DFT results

- ordered In0.5Al0.5P (No. 156): GFN1-xTB (tight binding) Voigt–Reuss–Hill shear modulus 28.95 GPa, polycrystalline Young's modulus (Hill) 76.12 GPa, elastic stiffness constant C11 110.2 GPa, elastic stiffness constant C12 51.14 GPa, elastic stiffness constant C13 39.63 GPa, elastic stiffness constant C33 136.7 GPa
- FePt3Ni2 (P2/m): EAM (force field) Voigt–Reuss–Hill shear modulus 54.70 GPa, polycrystalline Young's modulus (Hill) 151.1 GPa, Poisson's ratio (Voigt–Reuss–Hill average) 0.381, aggregate compressional wave velocity V_P 4.150 km/s, transverse acoustic velocity v_T in polycrystalline form 1.817 km/s, Debye temperature from elastic wave velocities 262.0 K
- ordered Sn0.2Si0.8C (No. 82): PET-OMat-S (machine-learned potential) Voigt–Reuss–Hill shear modulus 154.9 GPa, polycrystalline Young's modulus (Hill) 363.9 GPa, elastic stiffness constant C11 362.4 GPa, elastic stiffness constant C12 79.82 GPa, elastic stiffness constant C13 114.3 GPa, elastic stiffness constant C33 336.2 GPa
- Tl2BiSbTe4 (No. 12): PET-OMat-S (machine-learned potential) Voigt–Reuss–Hill shear modulus 12.82 GPa, polycrystalline Young's modulus (Hill) 33.27 GPa
- AlP (R-3m), on the lattice of GaP: PET-OMat-S+D3(BJ) (machine-learned potential) Voigt–Reuss–Hill shear modulus 41.39 GPa, polycrystalline Young's modulus (Hill) 107.0 GPa, elastic stiffness constant C11 147.1 GPa, elastic stiffness constant C12 60.49 GPa, elastic stiffness constant C13 45.62 GPa, elastic stiffness constant C33 175.8 GPa
- ScGa2N3 (No. 156): PET-OMat-S (machine-learned potential) Voigt–Reuss–Hill shear modulus 73.97 GPa, polycrystalline Young's modulus (Hill) 190.4 GPa, elastic stiffness constant C11 261.9 GPa, elastic stiffness constant C12 94.48 GPa, elastic stiffness constant C13 86.64 GPa, elastic stiffness constant C33 279.9 GPa
- 2H-SiC (P63mc), started as wurtzite: PBEsol Voigt–Reuss–Hill shear modulus 184.7 GPa, polycrystalline Young's modulus (Hill) 433.8 GPa, elastic stiffness constant C11 503.5 GPa, elastic stiffness constant C12 110.3 GPa, elastic stiffness constant C13 56.35 GPa [experimental value: SiC (phase not stated): shear modulus = 174 GPa; SiC (α, P63mc): Young's modulus = 450 GPa (pressureless-sintered dense commercial ceramic)]
- ordered Cd0.25Hg0.75S0.5Se0.5 (No. 156): PET-OMAD-S (machine-learned potential) Voigt–Reuss–Hill shear modulus 13.50 GPa, polycrystalline Young's modulus (Hill) 37.38 GPa, elastic stiffness constant C11 72.56 GPa, elastic stiffness constant C12 47.79 GPa, elastic stiffness constant C13 39.48 GPa, elastic stiffness constant C33 84.26 GPa
- ordered ZrGe0.5Si0.5S (No. 115): PBEsol (remark: doubtful) Voigt–Reuss–Hill shear modulus 93.88 GPa, polycrystalline Young's modulus (Hill) 229.1 GPa, elastic stiffness constant C11 257.2 GPa, elastic stiffness constant C12 82.82 GPa, elastic stiffness constant C13 75.06 GPa, elastic stiffness constant C33 248.8 GPa
- InGaTlSb3 (Imm2): PET-MAD-S 1.6 (machine-learned potential) Voigt–Reuss–Hill shear modulus 20.82 GPa, polycrystalline Young's modulus (Hill) 53.83 GPa, Poisson's ratio (Voigt–Reuss–Hill average) 0.293, aggregate compressional wave velocity V_P 3.387 km/s, transverse acoustic velocity v_T in polycrystalline form 1.833 km/s, Debye temperature from elastic wave velocities 188.6 K
- Mg2CdZn3O6 (No. 8): MACE-MPA-0 (machine-learned potential) Voigt–Reuss–Hill shear modulus 36.29 GPa, polycrystalline Young's modulus (Hill) 98.14 GPa
- AgCu2Sn (No. 25): MACE-MPA-0 (machine-learned potential) Voigt–Reuss–Hill shear modulus 25.01 GPa, polycrystalline Young's modulus (Hill) 68.49 GPa, Poisson's ratio (Voigt–Reuss–Hill average) 0.369, aggregate compressional wave velocity V_P 3.648 km/s, transverse acoustic velocity v_T in polycrystalline form 1.660 km/s, Debye temperature from elastic wave velocities 220.3 K